First-principles data

Calculations on CdSnSTe (Cm) (at 3 GPa) with GGA-PBEsol yield an atomic volume of 24 Å³/atom.

With PET-OMAD-S+D3(BJ) (machine-learned potential), we obtain for MgAl2GeO6 (P-3m1) (-2.4% biaxial strain in the (0001) plane, other dimensions held) an E(ε) − E(0) of 17.29 meV atom⁻¹ and a mean in-plane stress σ∥ (positive = tensile) of -11.65 GPa.

With vdW-DF-C09, we obtain for FeNb2S6 (iron niobium sulfide) (Cm) (+0.8% uniaxial strain along [010]) (remark: doubtful) a directionally averaged hole effective mass (harmonic mean) of 1.929 mₑ.

Calculations on intermetallic NbNi5 (F-43m) with SCAN (remark: doubtful: it includes the strain energy of another functional's geometry) yield a ΔEf of -0.2 eV atom⁻¹.

In the lab, Cu3AsS4 (Pmn21) shows a formation enthalpy of -179 kJ/mol (enargite, 298.15 K). With LDA, we obtain for enargite Cu3AsS4 (remark: doubtful: it includes the strain energy of another functional's geometry) a ΔEf of -0.3 eV atom⁻¹.

With r²SCAN+rVV10, we obtain for intermetallic CaIrAu (Imma) an atomic volume of 19 Å³/atom.

Calculations on intermetallic AuAgPd2In (R3m) (on the lattice of AuAgCu2In) with HSE yield a theoretical electronic band gap of 0.0 eV.

Calculations on La8Pd2Se2S3O (C2/m) with r²SCAN yield a lattice parameter along the a axis of 14.56 angstrom, a cell length b of 8.215 angstrom, a c-axis lattice parameter of 8.400 angstrom, a mass density of 6.385 g/cc, an avg. NN distance rNN of 2.868 angstrom and a conventional unit cell angle β of 124.4 degrees.